polar Pca2₁ ZrO<sub>2</sub> with cation-site fractions of 6.25% Sc and 6.25% V, σ = 0, Zr<sub>28</sub>Sc<sub>2</sub>V<sub>2</sub>O<sub>64</sub> SQS (one configuration), lowest path found for P reversal of 32 f.u., no constraint on the path | HSE06 on r2SCAN+rVV10 geometries | theoretical energy gap (at the transition state) 3.6 eV
Ruddlesden-Popper Sr<sub>5</sub>Ti<sub>4</sub>O<sub>13</sub> supercell (2 f.u.) in which Ca replaces 4 of the Sr atoms, lowest-energy config. found, stress σ = 0, s.g. C2221 | LDA (remark: not checked against measurements) | theoretical energy gap 1.9 eV
bilayer of GaSe-type GaInS2 (S-Ga-In-S from the bottom) on HfSe2 in AbC BaaB stacking, stacking listed bottom to top, anions in uppercase, layers strained to a common in-plane lattice constant | rev-vdW-DF2 (remark: not checked against measurements) | theoretical energy gap 0.5 eV
cation-anion co-doped ZrO<sub>2</sub> (Y on 6.25% of metal sites, Cl on 3.12% of anion sites) in the antipolar orthorhombic Pbca phase, relaxed lattice parameters and positions (zero stress), one Zr<sub>30</sub>Y<sub>2</sub>O<sub>62</sub>Cl<sub>2</sub> SQS, no configurational averaging | HSE06 on r2SCAN+rVV10 geometries (remark: not checked against measurements) | theoretical energy gap (counting any defect levels) 5.3 eV